GaAs (gallium arsenide), Ga-vacancy-assisted migration of Ga-site Ti, path: the lowest for long-range travel, charge -2; HSE06 hybrid DFT (remark: a rival form or path lies close; the same calculation in r2SCAN missed its lab check); lowest eigenvalue of the saddle-point elastic dipole tensor relative to the orientation-averaged ground state (positive for lattice expansion) -2.6 eV; intermediate principal value of the saddle-point elastic dipole tensor relative to the orientation-averaged ground state (positive = expansive) -0.5 eV; ΔP_max, largest principal elastic dipole of the transition state after subtracting the orientation-averaged ground-state dipole (positive for dilatation of the crystal) 5.1 eV
hexagonal lanthanum oxide [P-3m1], W_i diffusion, path: the lowest for long-range travel within one plane, charge +2; r2SCAN meta-GGA (remark: not checked against measurements); lowest eigenvalue of the saddle-point elastic dipole tensor relative to the orientation-averaged ground state (positive for lattice expansion) 5.2 eV; intermediate principal value of the saddle-point elastic dipole tensor relative to the orientation-averaged ground state (positive = expansive) 14.9 eV; ΔP_max, largest principal elastic dipole of the transition state after subtracting the orientation-averaged ground-state dipole (positive for dilatation of the crystal) 31.2 eV
wurtzite GaN [P63mc], K migration by the interstitial mechanism, path: the lowest for long-range travel within one plane, charge +1; HSE06 hybrid DFT (remark: not checked against measurements); lowest eigenvalue of the saddle-point elastic dipole tensor relative to the orientation-averaged ground state (positive for lattice expansion) -8.2 eV; intermediate principal value of the saddle-point elastic dipole tensor relative to the orientation-averaged ground state (positive = expansive) 3.0 eV; ΔP_max, largest principal elastic dipole of the transition state after subtracting the orientation-averaged ground-state dipole (positive for dilatation of the crystal) 4.4 eV
MgO [Fm-3m], Ga migration by the interstitial mechanism, path: the lowest for long-range travel, charge +3; r2SCAN meta-GGA (remark: a rival form or path lies close; not checked against measurements); lowest eigenvalue of the saddle-point elastic dipole tensor relative to the orientation-averaged ground state (positive for lattice expansion) -18.6 eV; intermediate principal value of the saddle-point elastic dipole tensor relative to the orientation-averaged ground state (positive = expansive) 9.7 eV; ΔP_max, largest principal elastic dipole of the transition state after subtracting the orientation-averaged ground-state dipole (positive for dilatation of the crystal) 11.1 eV
cubic diamond (carbon), Ar_i diffusion, path: the lowest for long-range travel, charge 0; HSE06 hybrid DFT (remark: the same calculation in r2SCAN missed its lab check); lowest eigenvalue of the saddle-point elastic dipole tensor relative to the orientation-averaged ground state (positive for lattice expansion) -33.2 eV; intermediate principal value of the saddle-point elastic dipole tensor relative to the orientation-averaged ground state (positive = expansive) -13.0 eV; ΔP_max, largest principal elastic dipole of the transition state after subtracting the orientation-averaged ground-state dipole (positive for dilatation of the crystal) 56.1 eV
beta-silicon carbide, N_i diffusion, path: the lowest for long-range travel, charge +1; HSE06 hybrid DFT (remark: a change of spin could lower the barrier; not checked against measurements); lowest eigenvalue of the saddle-point elastic dipole tensor relative to the orientation-averaged ground state (positive for lattice expansion) -11.9 eV; intermediate principal value of the saddle-point elastic dipole tensor relative to the orientation-averaged ground state (positive = expansive) -3.9 eV; ΔP_max, largest principal elastic dipole of the transition state after subtracting the orientation-averaged ground-state dipole (positive for dilatation of the crystal) 9.1 eV
diamond-cubic Ge [Fd-3m], Al migration by the interstitial mechanism, path: the lowest for long-range travel, charge +1; r2SCAN meta-GGA (remark: this method missed its lab check); lowest eigenvalue of the saddle-point elastic dipole tensor relative to the orientation-averaged ground state (positive for lattice expansion) -1.5 eV; intermediate principal value of the saddle-point elastic dipole tensor relative to the orientation-averaged ground state (positive = expansive) 3.0 eV; ΔP_max, largest principal elastic dipole of the transition state after subtracting the orientation-averaged ground-state dipole (positive for dilatation of the crystal) 3.0 eV
Rh (rhodium), Rh-vacancy-assisted migration of Rh-site Sn, path: the lowest for long-range travel; DFT (PBEsol) (remark: this method missed its lab check); lowest eigenvalue of the saddle-point elastic dipole tensor relative to the orientation-averaged ground state (positive for lattice expansion) -1.5 eV; intermediate principal value of the saddle-point elastic dipole tensor relative to the orientation-averaged ground state (positive = expansive) 2.6 eV; ΔP_max, largest principal elastic dipole of the transition state after subtracting the orientation-averaged ground-state dipole (positive for dilatation of the crystal) 14.6 eV
W (tungsten), W-vacancy-assisted migration of W-site In, path: the lowest for long-range travel; DFT (PBEsol) (remark: this method missed its lab check); lowest eigenvalue of the saddle-point elastic dipole tensor relative to the orientation-averaged ground state (positive for lattice expansion) -3.8 eV; intermediate principal value of the saddle-point elastic dipole tensor relative to the orientation-averaged ground state (positive = expansive) 1.6 eV; ΔP_max, largest principal elastic dipole of the transition state after subtracting the orientation-averaged ground-state dipole (positive for dilatation of the crystal) 6.4 eV
C54 TiSi2 [Fddd], Ge migration by the vacancy mechanism, path: the lowest for long-range travel along one line, on Si's site, paired with a vacancy of Si; RPBE (remark: a rival form or path lies close; not checked against measurements); lowest eigenvalue of the saddle-point elastic dipole tensor relative to the orientation-averaged ground state (positive for lattice expansion) -2.9 eV; intermediate principal value of the saddle-point elastic dipole tensor relative to the orientation-averaged ground state (positive = expansive) 2.5 eV; ΔP_max, largest principal elastic dipole of the transition state after subtracting the orientation-averaged ground-state dipole (positive for dilatation of the crystal) 5.1 eV
Ir (iridium), Ir-vacancy-assisted migration of Ir-site Ga, path: the lowest for long-range travel; DFT (PBEsol) (remark: this method missed its lab check); lowest eigenvalue of the saddle-point elastic dipole tensor relative to the orientation-averaged ground state (positive for lattice expansion) -1.9 eV; intermediate principal value of the saddle-point elastic dipole tensor relative to the orientation-averaged ground state (positive = expansive) 2.7 eV; ΔP_max, largest principal elastic dipole of the transition state after subtracting the orientation-averaged ground-state dipole (positive for dilatation of the crystal) 15.4 eV
α-alumina [R-3c], Al-vacancy-assisted migration of Al-site Ga, path: the lowest for long-range travel, charge -3; HSE06 hybrid DFT (remark: a rival form or path lies close; not checked against measurements); lowest eigenvalue of the saddle-point elastic dipole tensor relative to the orientation-averaged ground state (positive for lattice expansion) -1.1 eV; intermediate principal value of the saddle-point elastic dipole tensor relative to the orientation-averaged ground state (positive = expansive) 6.5 eV; ΔP_max, largest principal elastic dipole of the transition state after subtracting the orientation-averaged ground-state dipole (positive for dilatation of the crystal) 19.6 eV
monoclinic ZrO2 [P21/c], Sn migration by the interstitial mechanism, path: the lowest for long-range travel along one line, charge 0; r2SCAN meta-GGA (remark: a rival form or path lies close; not checked against measurements); lowest eigenvalue of the saddle-point elastic dipole tensor relative to the orientation-averaged ground state (positive for lattice expansion) 3.7 eV; intermediate principal value of the saddle-point elastic dipole tensor relative to the orientation-averaged ground state (positive = expansive) 11.5 eV; ΔP_max, largest principal elastic dipole of the transition state after subtracting the orientation-averaged ground-state dipole (positive for dilatation of the crystal) 21.3 eV
wurtzite AlN [P63mc], Ga migration by the interstitial mechanism, path: the lowest for long-range travel within one plane, charge +3; r2SCAN meta-GGA (remark: a rival form or path lies close; not checked against measurements); lowest eigenvalue of the saddle-point elastic dipole tensor relative to the orientation-averaged ground state (positive for lattice expansion) 2.2 eV; intermediate principal value of the saddle-point elastic dipole tensor relative to the orientation-averaged ground state (positive = expansive) 5.8 eV; ΔP_max, largest principal elastic dipole of the transition state after subtracting the orientation-averaged ground-state dipole (positive for dilatation of the crystal) 13.0 eV
ferroelectric orthorhombic hafnium oxide, Zr_i diffusion, path: the lowest for long-range travel along one line, charge +4; HSE06 hybrid DFT (remark: depends on the cell's size; a rival form or path lies close; not checked against measurements); lowest eigenvalue of the saddle-point elastic dipole tensor relative to the orientation-averaged ground state (positive for lattice expansion) -18.5 eV; intermediate principal value of the saddle-point elastic dipole tensor relative to the orientation-averaged ground state (positive = expansive) -6.9 eV; ΔP_max, largest principal elastic dipole of the transition state after subtracting the orientation-averaged ground-state dipole (positive for dilatation of the crystal) 5.7 eV
cubic BN (boron nitride) [F-43m], O_i diffusion, path: the lowest for long-range travel, charge 0; DFT (PBEsol) (remark: not checked against measurements); lowest eigenvalue of the saddle-point elastic dipole tensor relative to the orientation-averaged ground state (positive for lattice expansion) -17.1 eV; intermediate principal value of the saddle-point elastic dipole tensor relative to the orientation-averaged ground state (positive = expansive) 8.6 eV; ΔP_max, largest principal elastic dipole of the transition state after subtracting the orientation-averaged ground-state dipole (positive for dilatation of the crystal) 17.7 eV
cubic Sc2O3 [Ia-3], F migration by the interstitial mechanism, path: the lowest for long-range travel, charge -1; HSE06 hybrid DFT (remark: not checked against measurements); lowest eigenvalue of the saddle-point elastic dipole tensor relative to the orientation-averaged ground state (positive for lattice expansion) -1.3 eV; intermediate principal value of the saddle-point elastic dipole tensor relative to the orientation-averaged ground state (positive = expansive) -0.5 eV; ΔP_max, largest principal elastic dipole of the transition state after subtracting the orientation-averaged ground-state dipole (positive for dilatation of the crystal) 6.0 eV
zinc blende SiGe [F-43m], B_i diffusion, an ordered alloy, path: the lowest for long-range travel, charge +1; DFT (PBEsol) (remark: a rival form or path lies close; not checked against measurements); lowest eigenvalue of the saddle-point elastic dipole tensor relative to the orientation-averaged ground state (positive for lattice expansion) -8.9 eV; intermediate principal value of the saddle-point elastic dipole tensor relative to the orientation-averaged ground state (positive = expansive) -6.8 eV; ΔP_max, largest principal elastic dipole of the transition state after subtracting the orientation-averaged ground-state dipole (positive for dilatation of the crystal) 8.3 eV
monoclinic HfZrO4 (HZO) [Pc], Pt_i diffusion, an ordered alloy, path: the lowest for long-range travel along one line, charge +2; r2SCAN meta-GGA (remark: a rival form or path lies close; not checked against measurements); lowest eigenvalue of the saddle-point elastic dipole tensor relative to the orientation-averaged ground state (positive for lattice expansion) -14.9 eV; intermediate principal value of the saddle-point elastic dipole tensor relative to the orientation-averaged ground state (positive = expansive) 6.2 eV; ΔP_max, largest principal elastic dipole of the transition state after subtracting the orientation-averaged ground-state dipole (positive for dilatation of the crystal) 26.1 eV
Au (gold), Au-vacancy-assisted migration of Au-site Mn, path: the lowest for long-range travel; DFT (PBEsol) (remark: a rival form or path lies close; this method missed its lab check); lowest eigenvalue of the saddle-point elastic dipole tensor relative to the orientation-averaged ground state (positive for lattice expansion) 1.6 eV; intermediate principal value of the saddle-point elastic dipole tensor relative to the orientation-averaged ground state (positive = expansive) 2.2 eV; ΔP_max, largest principal elastic dipole of the transition state after subtracting the orientation-averaged ground-state dipole (positive for dilatation of the crystal) 6.8 eV
Si2N2O [Cmc21], Ti migration by the interstitial mechanism, path: the lowest for long-range travel along one line, charge +2; r2SCAN meta-GGA (remark: a rival form or path lies close; the supercell may bias an open shell's anisotropy; not checked against measurements); lowest eigenvalue of the saddle-point elastic dipole tensor relative to the orientation-averaged ground state (positive for lattice expansion) 2.1 eV; intermediate principal value of the saddle-point elastic dipole tensor relative to the orientation-averaged ground state (positive = expansive) 3.0 eV; ΔP_max, largest principal elastic dipole of the transition state after subtracting the orientation-averaged ground-state dipole (positive for dilatation of the crystal) 11.4 eV
InGaZnO4 [P2/m], Ag migration by the interstitial mechanism, with its cations ordered, path: the lowest for long-range travel along one line, charge +1; r2SCAN meta-GGA (remark: a rival form or path lies close; not checked against measurements); lowest eigenvalue of the saddle-point elastic dipole tensor relative to the orientation-averaged ground state (positive for lattice expansion) -9.7 eV; intermediate principal value of the saddle-point elastic dipole tensor relative to the orientation-averaged ground state (positive = expansive) -3.6 eV; ΔP_max, largest principal elastic dipole of the transition state after subtracting the orientation-averaged ground-state dipole (positive for dilatation of the crystal) 3.9 eV
body-centered cubic tantalum, Ta-vacancy-assisted migration of Ta-site Mn, path: the lowest for long-range travel; r2SCAN meta-GGA (remark: the same calculation in PBEsol missed its lab check); lowest eigenvalue of the saddle-point elastic dipole tensor relative to the orientation-averaged ground state (positive for lattice expansion) 5.6 eV; intermediate principal value of the saddle-point elastic dipole tensor relative to the orientation-averaged ground state (positive = expansive) 8.6 eV; ΔP_max, largest principal elastic dipole of the transition state after subtracting the orientation-averaged ground-state dipole (positive for dilatation of the crystal) 8.6 eV
ZnO (zinc oxide), O-vacancy-assisted migration of O-site C, path: the lowest for long-range travel, charge 0; HSE06 hybrid DFT (remark: a rival form or path lies close; not checked against measurements); lowest eigenvalue of the saddle-point elastic dipole tensor relative to the orientation-averaged ground state (positive for lattice expansion) -5.1 eV; intermediate principal value of the saddle-point elastic dipole tensor relative to the orientation-averaged ground state (positive = expansive) 6.7 eV; ΔP_max, largest principal elastic dipole of the transition state after subtracting the orientation-averaged ground-state dipole (positive for dilatation of the crystal) 10.4 eV
zircon-type ZrSiO4, C_i diffusion, path: the lowest for long-range travel along one line, charge +4; r2SCAN meta-GGA (remark: a rival form or path lies close; not checked against measurements); lowest eigenvalue of the saddle-point elastic dipole tensor relative to the orientation-averaged ground state (positive for lattice expansion) -11.3 eV; intermediate principal value of the saddle-point elastic dipole tensor relative to the orientation-averaged ground state (positive = expansive) 5.4 eV; ΔP_max, largest principal elastic dipole of the transition state after subtracting the orientation-averaged ground-state dipole (positive for dilatation of the crystal) 10.2 eV
fluorite-type cobalt disilicide, Si-vacancy-assisted migration of Si-site As, path: the lowest for long-range travel; RPBE (remark: a rival form or path lies close; not checked against measurements); lowest eigenvalue of the saddle-point elastic dipole tensor relative to the orientation-averaged ground state (positive for lattice expansion) -3.0 eV; intermediate principal value of the saddle-point elastic dipole tensor relative to the orientation-averaged ground state (positive = expansive) -2.5 eV; ΔP_max, largest principal elastic dipole of the transition state after subtracting the orientation-averaged ground-state dipole (positive for dilatation of the crystal) 15.0 eV
B31 nickel monosilicide, Ni-vacancy-assisted migration of Ni-site Zr, path: the lowest for long-range travel along one line; DFT (PBEsol) (remark: a rival form or path lies close; not checked against measurements); lowest eigenvalue of the saddle-point elastic dipole tensor relative to the orientation-averaged ground state (positive for lattice expansion) -2.5 eV; intermediate principal value of the saddle-point elastic dipole tensor relative to the orientation-averaged ground state (positive = expansive) 3.1 eV; ΔP_max, largest principal elastic dipole of the transition state after subtracting the orientation-averaged ground-state dipole (positive for dilatation of the crystal) 21.8 eV
low quartz (silica), Na_i diffusion, path: the lowest for long-range travel along one line, charge +1; r2SCAN meta-GGA (remark: not checked against measurements); lowest eigenvalue of the saddle-point elastic dipole tensor relative to the orientation-averaged ground state (positive for lattice expansion) -2.4 eV; intermediate principal value of the saddle-point elastic dipole tensor relative to the orientation-averaged ground state (positive = expansive) 0.4 eV; ΔP_max, largest principal elastic dipole of the transition state after subtracting the orientation-averaged ground-state dipole (positive for dilatation of the crystal) 2.8 eV
Ru (ruthenium), Ru-vacancy-assisted migration of Ru-site vanadium, path: the lowest for long-range travel; r2SCAN meta-GGA (remark: a rival form or path lies close; the same calculation in PBEsol missed its lab check); lowest eigenvalue of the saddle-point elastic dipole tensor relative to the orientation-averaged ground state (positive for lattice expansion) 0.5 eV; intermediate principal value of the saddle-point elastic dipole tensor relative to the orientation-averaged ground state (positive = expansive) 1.6 eV; ΔP_max, largest principal elastic dipole of the transition state after subtracting the orientation-averaged ground-state dipole (positive for dilatation of the crystal) 11.3 eV
Si (silicon), La_i diffusion, path: the lowest for long-range travel, charge +3; HSE06 hybrid DFT (remark: a change of spin could lower the barrier; the same calculation in r2SCAN missed its lab check); lowest eigenvalue of the saddle-point elastic dipole tensor relative to the orientation-averaged ground state (positive for lattice expansion) -5.3 eV; intermediate principal value of the saddle-point elastic dipole tensor relative to the orientation-averaged ground state (positive = expansive) -5.0 eV; ΔP_max, largest principal elastic dipole of the transition state after subtracting the orientation-averaged ground-state dipole (positive for dilatation of the crystal) 10.4 eV
anatase TiO2 [I41/amd], N migration by the interstitial mechanism, path: the lowest for long-range travel, charge +3; r2SCAN meta-GGA (remark: not checked against measurements); lowest eigenvalue of the saddle-point elastic dipole tensor relative to the orientation-averaged ground state (positive for lattice expansion) -6.3 eV; intermediate principal value of the saddle-point elastic dipole tensor relative to the orientation-averaged ground state (positive = expansive) 0.2 eV; ΔP_max, largest principal elastic dipole of the transition state after subtracting the orientation-averaged ground-state dipole (positive for dilatation of the crystal) 6.0 eV
Cu (copper), Cu-vacancy-assisted migration of Cu-site Au, path: the lowest for long-range travel; RPBE (remark: a rival form or path lies close; the same calculation in PBEsol missed its lab check); lowest eigenvalue of the saddle-point elastic dipole tensor relative to the orientation-averaged ground state (positive for lattice expansion) -2.5 eV; intermediate principal value of the saddle-point elastic dipole tensor relative to the orientation-averaged ground state (positive = expansive) 0.7 eV; ΔP_max, largest principal elastic dipole of the transition state after subtracting the orientation-averaged ground-state dipole (positive for dilatation of the crystal) 4.9 eV